Relaxed structures from a DFT study of interstitial C at the threading edge (a-type) dislocation in AlN (P63mc)

They can include metastable forms and reference structures, such as a clean host or a free molecule. Learned potentials proposed many of the starting structures, and made any amorphous part.

The defect in the perfect supercell (Al336CN336, charge +1, net moment 1 μB), relaxed in r2SCAN:
673
Lattice="17.088 -18.8346 0 20.1949 18.8346 0 0 0 9.9566" pbc="T T T"
Al 17.088 14.92 0.037
Al 32.394 -0.692 0.146
Al 35.959 -0.692 0.147
N 17.101 -17.018 1.895
N 15.538 -14.34 1.893
N 18.65 -14.337 1.889
N 21.753 -14.346 1.885
N 10.872 -11.652 1.887
N 13.981 -11.652 1.888
N 17.091 -11.652 1.887
N 20.2 -11.652 1.885
N 23.304 -11.658 1.882
N 9.319 -8.965 1.884
N 12.427 -8.964 1.884
N 15.535 -8.964 1.884
N 18.644 -8.964 1.883
N 21.751 -8.965 1.882
N 24.857 -8.969 1.881
N 7.766 -6.276 1.882
N 10.873 -6.276 1.883
N 13.981 -6.276 1.882
N 17.089 -6.276 1.882
N 20.196 -6.276 1.882
N 23.303 -6.277 1.882
N 26.409 -6.279 1.881
N 29.515 -6.283 1.879
N 6.214 -3.586 1.883
N 9.32 -3.587 1.882
N 12.427 -3.587 1.881
N 15.535 -3.587 1.881
N 18.642 -3.588 1.881
N 21.749 -3.588 1.881
N 24.855 -3.588 1.883
N 27.96 -3.588 1.886
N 31.064 -3.585 1.879
N 1.567 -0.892 1.887
N 4.666 -0.894 1.886
N 7.769 -0.896 1.883
N 10.874 -0.898 1.881
N 13.981 -0.899 1.88
N 17.088 -0.899 1.88
N 20.195 -0.899 1.881
N 23.3 -0.898 1.882
N 26.404 -0.896 1.885
N 29.502 -0.893 1.886
N 3.113 1.8 1.89
N 6.216 1.796 1.885
N 9.321 1.792 1.882
N 12.427 1.79 1.88
N 15.534 1.789 1.879
N 18.641 1.789 1.88
N 21.748 1.791 1.881
N 24.853 1.793 1.884
N 27.957 1.799 1.89
N 31.056 1.816 1.894
N 34.176 1.803 1.898
N 7.769 4.484 1.882
N 10.874 4.48 1.88
N 13.98 4.478 1.879
N 17.088 4.477 1.879
N 20.195 4.478 1.879
N 23.301 4.481 1.882
N 26.405 4.487 1.885
N 29.507 4.497 1.889
N 32.619 4.495 1.893
N 9.321 7.173 1.88
N 12.426 7.167 1.879
N 15.534 7.165 1.877
N 18.642 7.165 1.877
N 21.749 7.168 1.88
N 24.853 7.175 1.882
N 27.958 7.182 1.885
N 10.874 9.862 1.879
N 13.978 9.852 1.877
N 17.088 9.851 1.875
N 20.197 9.853 1.877
N 23.301 9.863 1.88
N 26.406 9.868 1.882
N 15.531 12.538 1.868
N 18.645 12.539 1.869
N 21.748 12.553 1.879
N 24.854 12.557 1.882
N 17.088 15.231 1.884
N 23.304 15.248 1.886
N 20.2 15.25 1.88
N 32.561 -0.855 1.992
N 35.791 -0.854 1.992
Al 34.176 -1.772 2.442
Al 13.981 -15.223 2.484
Al 17.099 -15.219 2.486
Al 20.203 -15.237 2.478
Al 21.752 -12.551 2.474
Al 12.426 -12.54 2.479
Al 15.537 -12.54 2.479
Al 18.648 -12.541 2.477
Al 10.873 -9.856 2.474
Al 13.982 -9.855 2.475
Al 17.09 -9.856 2.474
Al 20.198 -9.858 2.473
Al 23.302 -9.864 2.471
Al 26.406 -9.87 2.47
Al 9.321 -7.171 2.472
Al 12.428 -7.169 2.473
Al 15.535 -7.169 2.473
Al 18.642 -7.17 2.472
Al 21.748 -7.172 2.471
Al 24.853 -7.177 2.471
Al 27.957 -7.183 2.469
Al 4.667 -4.486 2.474
Al 7.77 -4.483 2.472
Al 10.875 -4.482 2.471
Al 13.982 -4.482 2.471
Al 17.088 -4.482 2.471
Al 20.194 -4.483 2.471
Al 23.299 -4.485 2.472
Al 26.402 -4.488 2.473
Al 29.504 -4.494 2.472
Al 3.124 -1.793 2.479
Al 6.221 -1.794 2.474
Al 9.324 -1.794 2.472
Al 12.429 -1.794 2.47
Al 15.534 -1.794 2.47
Al 18.64 -1.795 2.47
Al 21.745 -1.795 2.471
Al 24.848 -1.795 2.474
Al 27.945 -1.795 2.479
Al 31.021 -1.806 2.512
Al 1.566 0.907 2.484
Al 4.668 0.901 2.477
Al 7.771 0.897 2.473
Al 10.875 0.895 2.47
Al 13.981 0.894 2.47
Al 17.087 0.893 2.469
Al 20.193 0.894 2.47
Al 23.298 0.895 2.472
Al 26.401 0.899 2.477
Al 29.504 0.906 2.483
Al 32.609 0.958 2.526
Al 35.744 0.959 2.526
Al 6.218 3.59 2.474
Al 9.321 3.585 2.471
Al 12.427 3.582 2.469
Al 15.534 3.581 2.469
Al 18.641 3.581 2.469
Al 21.747 3.583 2.47
Al 24.852 3.587 2.473
Al 27.955 3.595 2.478
Al 31.058 3.614 2.486
Al 7.768 6.278 2.471
Al 10.872 6.271 2.47
Al 13.979 6.268 2.468
Al 17.087 6.267 2.468
Al 20.196 6.269 2.469
Al 23.303 6.273 2.471
Al 26.406 6.282 2.474
Al 29.511 6.293 2.477
Al 12.422 8.956 2.469
Al 15.532 8.953 2.467
Al 18.643 8.953 2.467
Al 21.753 8.958 2.469
Al 24.857 8.967 2.471
Al 27.961 8.975 2.473
Al 13.97 11.64 2.468
Al 17.088 11.639 2.463
Al 20.205 11.64 2.469
Al 23.307 11.654 2.47
Al 26.411 11.661 2.472
Al 15.505 14.325 2.467
Al 18.671 14.326 2.467
Al 21.76 14.341 2.473
Al 20.243 17.029 2.513
N 15.509 14.324 4.345
N 18.667 14.324 4.345
N 13.981 -15.235 4.385
N 17.093 -15.233 4.384
N 20.197 -15.243 4.377
N 21.749 -12.554 4.373
N 12.427 -12.547 4.378
N 15.536 -12.547 4.378
N 18.644 -12.547 4.376
N 10.874 -9.859 4.374
N 13.981 -9.859 4.374
N 17.089 -9.859 4.374
N 20.196 -9.86 4.373
N 23.302 -9.865 4.371
N 26.407 -9.869 4.369
N 9.32 -7.172 4.372
N 12.428 -7.171 4.372
N 15.535 -7.171 4.372
N 18.642 -7.171 4.371
N 21.749 -7.173 4.371
N 24.855 -7.176 4.37
N 27.959 -7.18 4.369
N 4.662 -4.485 4.373
N 7.767 -4.483 4.372
N 10.874 -4.482 4.371
N 13.981 -4.482 4.371
N 17.088 -4.483 4.37
N 20.195 -4.483 4.37
N 23.302 -4.484 4.371
N 26.407 -4.486 4.372
N 29.512 -4.491 4.373
N 3.112 -1.793 4.379
N 6.216 -1.794 4.373
N 9.321 -1.794 4.371
N 12.427 -1.794 4.37
N 15.534 -1.794 4.37
N 18.642 -1.794 4.37
N 21.748 -1.795 4.371
N 24.854 -1.795 4.373
N 27.957 -1.794 4.379
N 31.044 -1.806 4.393
N 34.176 -1.801 4.389
N 1.554 0.899 4.384
N 4.661 0.898 4.376
N 7.767 0.896 4.372
N 10.873 0.895 4.37
N 13.98 0.895 4.369
N 17.088 0.894 4.369
N 20.195 0.894 4.37
N 23.302 0.895 4.372
N 26.408 0.897 4.376
N 29.515 0.898 4.383
N 32.62 0.93 4.404
N 35.733 0.93 4.404
N 6.214 3.588 4.373
N 9.319 3.585 4.37
N 12.426 3.584 4.369
N 15.534 3.583 4.368
N 18.642 3.583 4.368
N 21.749 3.584 4.37
N 24.856 3.586 4.373
N 27.961 3.59 4.377
N 31.065 3.601 4.384
N 7.766 6.277 4.371
N 10.871 6.273 4.369
N 13.979 6.271 4.367
N 17.088 6.271 4.367
N 20.197 6.272 4.368
N 23.304 6.274 4.37
N 26.409 6.279 4.373
N 29.514 6.287 4.376
N 12.423 8.96 4.367
N 15.533 8.959 4.365
N 18.643 8.959 4.366
N 21.753 8.96 4.368
N 24.857 8.968 4.37
N 27.962 8.973 4.373
N 13.973 11.644 4.365
N 17.088 11.648 4.361
N 20.203 11.645 4.365
N 23.305 11.656 4.37
N 26.409 11.661 4.371
N 21.753 14.345 4.373
N 20.22 17.03 4.393
Al 32.588 -0.876 4.915
Al 35.764 -0.876 4.916
Al 17.088 15.18 4.869
Al 17.105 -17.018 4.982
Al 15.538 -14.334 4.971
Al 18.651 -14.335 4.968
Al 21.754 -14.345 4.964
Al 20.2 -11.651 4.963
Al 23.304 -11.658 4.961
Al 10.872 -11.649 4.966
Al 13.982 -11.648 4.966
Al 17.091 -11.648 4.966
Al 9.32 -8.963 4.962
Al 12.428 -8.961 4.963
Al 15.536 -8.961 4.963
Al 18.643 -8.963 4.962
Al 21.75 -8.965 4.961
Al 24.854 -8.97 4.96
Al 7.769 -6.276 4.961
Al 10.875 -6.274 4.961
Al 13.982 -6.274 4.961
Al 17.089 -6.274 4.961
Al 20.195 -6.276 4.96
Al 23.301 -6.278 4.96
Al 26.405 -6.282 4.96
Al 29.509 -6.289 4.958
Al 6.218 -3.587 4.962
Al 9.322 -3.586 4.961
Al 12.428 -3.586 4.96
Al 15.535 -3.587 4.96
Al 18.641 -3.587 4.96
Al 21.747 -3.588 4.96
Al 24.852 -3.589 4.962
Al 27.955 -3.592 4.963
Al 31.058 -3.602 4.969
Al 1.572 -0.892 4.981
Al 4.67 -0.894 4.965
Al 7.771 -0.896 4.962
Al 10.876 -0.898 4.96
Al 13.981 -0.899 4.959
Al 17.087 -0.899 4.959
Al 20.193 -0.899 4.96
Al 23.298 -0.898 4.961
Al 26.399 -0.896 4.965
Al 29.497 -0.893 4.981
Al 3.115 1.801 4.968
Al 6.219 1.796 4.963
Al 9.322 1.792 4.96
Al 12.428 1.79 4.959
Al 15.534 1.789 4.958
Al 18.641 1.789 4.958
Al 21.746 1.79 4.96
Al 24.851 1.794 4.963
Al 27.954 1.799 4.968
Al 31.052 1.816 4.982
Al 34.176 1.82 4.995
Al 7.769 4.484 4.961
Al 10.874 4.479 4.959
Al 13.98 4.476 4.957
Al 17.087 4.476 4.957
Al 20.194 4.477 4.958
Al 23.301 4.481 4.96
Al 26.404 4.487 4.964
Al 29.507 4.498 4.968
Al 32.62 4.501 4.971
Al 9.32 7.171 4.959
Al 12.425 7.164 4.957
Al 15.533 7.162 4.956
Al 18.642 7.162 4.956
Al 21.75 7.165 4.958
Al 24.854 7.174 4.961
Al 27.959 7.182 4.963
Al 13.976 9.847 4.955
Al 17.088 9.847 4.953
Al 20.199 9.848 4.955
Al 10.871 9.858 4.958
Al 23.304 9.86 4.959
Al 26.409 9.868 4.961
Al 15.527 12.527 4.95
Al 18.649 12.527 4.95
Al 21.754 12.547 4.959
Al 24.858 12.555 4.961
Al 20.206 15.234 4.969
Al 23.309 15.245 4.964
N 17.088 15.143 6.736
N 32.609 -0.886 6.825
N 35.743 -0.886 6.825
N 15.528 12.523 6.848
N 18.648 12.523 6.849
N 17.096 -17.029 6.877
N 15.535 -14.342 6.871
N 18.648 -14.34 6.866
N 21.752 -14.347 6.864
N 10.872 -11.653 6.865
N 13.981 -11.652 6.866
N 17.09 -11.653 6.865
N 20.199 -11.653 6.862
N 23.304 -11.658 6.861
N 9.319 -8.965 6.862
N 12.427 -8.964 6.862
N 15.535 -8.964 6.862
N 18.643 -8.965 6.862
N 21.751 -8.966 6.86
N 24.856 -8.969 6.859
N 7.766 -6.276 6.861
N 10.873 -6.276 6.861
N 13.981 -6.276 6.861
N 17.089 -6.276 6.86
N 20.196 -6.277 6.86
N 23.303 -6.277 6.86
N 26.409 -6.279 6.859
N 29.515 -6.283 6.859
N 6.213 -3.587 6.862
N 9.32 -3.587 6.86
N 12.427 -3.587 6.86
N 15.535 -3.587 6.859
N 18.642 -3.588 6.859
N 21.749 -3.588 6.86
N 24.857 -3.588 6.861
N 27.964 -3.589 6.863
N 31.076 -3.59 6.872
N 1.554 -0.894 6.881
N 4.662 -0.895 6.865
N 7.768 -0.897 6.861
N 10.874 -0.898 6.859
N 13.981 -0.899 6.859
N 17.088 -0.899 6.858
N 20.195 -0.899 6.859
N 23.302 -0.898 6.861
N 26.408 -0.897 6.864
N 29.515 -0.895 6.881
N 3.11 1.798 6.868
N 6.215 1.795 6.863
N 9.321 1.792 6.86
N 12.427 1.79 6.858
N 15.534 1.789 6.857
N 18.641 1.789 6.858
N 21.748 1.79 6.859
N 24.854 1.793 6.862
N 27.959 1.797 6.868
N 31.061 1.805 6.877
N 34.176 1.801 6.892
N 7.768 4.484 6.86
N 10.873 4.479 6.858
N 13.98 4.477 6.857
N 17.088 4.476 6.857
N 20.195 4.477 6.858
N 23.302 4.48 6.86
N 26.406 4.486 6.863
N 29.509 4.494 6.866
N 32.622 4.493 6.871
N 9.321 7.173 6.859
N 12.425 7.165 6.856
N 15.533 7.163 6.855
N 18.642 7.163 6.856
N 21.75 7.166 6.857
N 24.854 7.174 6.86
N 27.958 7.181 6.862
N 13.977 9.847 6.853
N 17.088 9.846 6.853
N 20.199 9.848 6.854
N 10.873 9.861 6.858
N 23.302 9.863 6.859
N 26.407 9.868 6.86
N 21.749 12.553 6.859
N 24.855 12.557 6.86
N 20.188 15.245 6.873
N 23.3 15.247 6.864
Al 34.176 -1.862 7.059
Al 23.302 -9.864 7.45
Al 26.406 -9.87 7.448
Al 21.748 -7.173 7.449
Al 24.853 -7.177 7.449
Al 27.956 -7.182 7.448
Al 10.875 -4.482 7.45
Al 13.981 -4.482 7.449
Al 17.088 -4.482 7.449
Al 20.194 -4.483 7.449
Al 23.3 -4.485 7.45
Al 9.323 -1.794 7.45
Al 12.428 -1.794 7.449
Al 15.534 -1.794 7.448
Al 18.641 -1.795 7.448
Al 21.746 -1.795 7.449
Al 31.072 -1.791 7.45
Al 10.875 0.895 7.449
Al 13.981 0.894 7.448
Al 17.087 0.893 7.448
Al 20.194 0.893 7.448
Al 9.321 3.585 7.449
Al 12.427 3.582 7.447
Al 15.534 3.58 7.447
Al 18.641 3.58 7.447
Al 21.748 3.582 7.449
Al 7.768 6.277 7.449
Al 10.871 6.271 7.447
Al 13.978 6.267 7.446
Al 17.087 6.266 7.445
Al 20.197 6.268 7.446
Al 23.303 6.272 7.449
Al 12.421 8.954 7.445
Al 15.531 8.951 7.443
Al 18.645 8.951 7.443
Al 21.755 8.955 7.446
Al 24.857 8.967 7.449
Al 13.968 11.633 7.44
Al 17.088 11.631 7.436
Al 20.207 11.634 7.44
Al 23.307 11.654 7.448
Al 26.411 11.661 7.45
Al 15.531 14.31 7.418
Al 18.644 14.31 7.418
Al 13.981 -15.227 7.467
Al 17.095 -15.225 7.457
Al 20.201 -15.238 7.455
Al 21.751 -12.551 7.452
Al 12.427 -12.542 7.456
Al 15.536 -12.541 7.456
Al 18.647 -12.543 7.454
Al 10.874 -9.857 7.452
Al 13.982 -9.855 7.453
Al 17.09 -9.856 7.452
Al 20.197 -9.858 7.451
Al 9.321 -7.171 7.451
Al 12.428 -7.169 7.451
Al 15.535 -7.169 7.451
Al 18.642 -7.17 7.45
Al 4.664 -4.486 7.451
Al 7.769 -4.483 7.45
Al 26.405 -4.488 7.45
Al 29.51 -4.493 7.452
Al 3.117 -1.796 7.453
Al 6.219 -1.794 7.452
Al 24.85 -1.795 7.451
Al 27.953 -1.797 7.453
Al 1.563 0.907 7.461
Al 4.667 0.9 7.454
Al 7.77 0.897 7.451
Al 23.299 0.895 7.45
Al 26.403 0.898 7.454
Al 29.506 0.905 7.461
Al 32.614 0.91 7.454
Al 35.738 0.91 7.454
Al 6.217 3.59 7.452
Al 24.853 3.586 7.451
Al 27.957 3.594 7.455
Al 31.062 3.608 7.456
Al 26.407 6.281 7.451
Al 29.511 6.291 7.454
Al 27.961 8.975 7.451
Al 21.754 14.343 7.452
Al 20.192 17.044 7.45
C 34.176 -2.192 9.025
N 23.302 -9.864 9.349
N 26.406 -9.869 9.347
N 18.642 -7.17 9.35
N 21.749 -7.172 9.349
N 24.854 -7.176 9.348
N 27.957 -7.179 9.347
N 7.768 -4.483 9.35
N 10.874 -4.482 9.349
N 13.981 -4.482 9.349
N 17.088 -4.482 9.349
N 20.195 -4.483 9.349
N 23.302 -4.484 9.349
N 9.321 -1.794 9.349
N 12.427 -1.794 9.348
N 15.534 -1.794 9.348
N 18.641 -1.794 9.348
N 21.748 -1.795 9.349
N 10.874 0.895 9.348
N 13.98 0.894 9.347
N 17.088 0.894 9.347
N 20.195 0.894 9.348
N 23.301 0.895 9.35
N 9.319 3.584 9.348
N 12.426 3.583 9.347
N 15.534 3.582 9.346
N 18.642 3.582 9.347
N 21.75 3.583 9.348
N 7.766 6.277 9.349
N 10.87 6.271 9.347
N 13.978 6.269 9.345
N 17.088 6.269 9.345
N 20.197 6.27 9.346
N 23.305 6.272 9.348
N 12.418 8.953 9.345
N 15.53 8.954 9.344
N 18.645 8.955 9.344
N 21.758 8.954 9.345
N 24.858 8.968 9.349
N 13.957 11.624 9.339
N 17.088 11.635 9.341
N 20.22 11.625 9.34
N 23.307 11.657 9.348
N 26.41 11.662 9.349
N 15.494 14.271 9.333
N 18.683 14.271 9.333
N 13.981 -15.223 9.366
N 17.102 -15.203 9.355
N 20.198 -15.24 9.356
N 21.75 -12.552 9.351
N 12.427 -12.54 9.356
N 15.536 -12.54 9.356
N 18.648 -12.538 9.353
N 10.874 -9.857 9.352
N 13.981 -9.856 9.352
N 17.089 -9.856 9.352
N 20.197 -9.858 9.35
N 9.321 -7.171 9.35
N 12.428 -7.17 9.35
N 15.535 -7.17 9.35
N 4.662 -4.485 9.351
N 26.407 -4.487 9.35
N 29.514 -4.485 9.351
N 3.117 -1.797 9.352
N 6.217 -1.794 9.351
N 24.852 -1.796 9.351
N 27.953 -1.799 9.352
N 31.08 -1.777 9.368
N 1.56 0.906 9.365
N 4.664 0.898 9.354
N 7.768 0.896 9.35
N 26.406 0.896 9.354
N 29.509 0.905 9.364
N 32.579 0.979 9.361
N 35.773 0.979 9.361
N 6.215 3.588 9.351
N 24.856 3.586 9.351
N 27.96 3.593 9.355
N 31.056 3.631 9.355
N 26.408 6.281 9.351
N 29.51 6.296 9.353
N 27.961 8.976 9.35
N 21.75 14.351 9.352
N 20.184 17.059 9.368
Al 15.539 -14.324 9.949
Al 18.659 -14.321 9.947
Al 21.756 -14.343 9.942
Al 23.305 -11.657 9.939
Al 10.871 -11.645 9.943
Al 13.982 -11.643 9.945
Al 17.092 -11.645 9.943
Al 20.202 -11.646 9.942
Al 9.32 -8.962 9.94
Al 12.428 -8.96 9.941
Al 15.536 -8.96 9.941
Al 18.644 -8.961 9.94
Al 21.751 -8.964 9.939
Al 24.854 -8.97 9.938
Al 7.769 -6.276 9.939
Al 10.875 -6.274 9.939
Al 13.982 -6.273 9.939
Al 17.089 -6.274 9.939
Al 20.195 -6.275 9.939
Al 23.301 -6.278 9.939
Al 26.403 -6.282 9.938
Al 29.506 -6.289 9.935
Al 6.218 -3.587 9.94
Al 9.323 -3.586 9.939
Al 12.428 -3.586 9.938
Al 15.535 -3.586 9.938
Al 18.641 -3.587 9.938
Al 21.747 -3.588 9.938
Al 24.851 -3.589 9.94
Al 27.953 -3.594 9.942
Al 31.063 -3.597 9.941
N 34.176 -1.266 9.851
Al 1.594 -0.89 9.945
Al 4.674 -0.894 9.943
Al 7.772 -0.896 9.94
Al 10.876 -0.898 9.938
Al 13.981 -0.899 9.937
Al 17.087 -0.899 9.937
Al 20.193 -0.899 9.938
Al 23.297 -0.898 9.939
Al 26.396 -0.897 9.943
Al 29.475 -0.892 9.944
Al 3.123 1.805 9.948
Al 6.221 1.796 9.942
Al 9.323 1.792 9.939
Al 12.428 1.79 9.937
Al 15.534 1.789 9.936
Al 18.64 1.788 9.937
Al 21.746 1.79 9.938
Al 24.849 1.794 9.941
Al 27.946 1.803 9.948
Al 7.77 4.484 9.939
Al 10.873 4.478 9.937
Al 13.98 4.475 9.936
Al 17.087 4.474 9.936
Al 20.195 4.476 9.937
Al 23.3 4.48 9.939
Al 26.402 4.489 9.942
Al 29.499 4.513 9.946
Al 32.619 4.511 9.949
Al 9.32 7.171 9.937
Al 12.423 7.16 9.936
Al 15.532 7.158 9.935
Al 18.642 7.159 9.935
Al 21.752 7.162 9.937
Al 24.854 7.174 9.939
Al 27.956 7.187 9.942
Al 13.968 9.834 9.935
Al 17.088 9.835 9.933
Al 20.207 9.835 9.935
Al 10.869 9.858 9.936
Al 23.305 9.86 9.937
Al 26.408 9.869 9.939
Al 15.503 12.477 9.929
Al 18.672 12.477 9.929
Al 21.757 12.547 9.936
Al 24.86 12.555 9.939
Al 20.201 15.239 9.941
Al 23.311 15.243 9.943
Al 17.133 -16.968 9.95
Al 34.176 1.829 9.953
Al 31.025 1.866 9.95
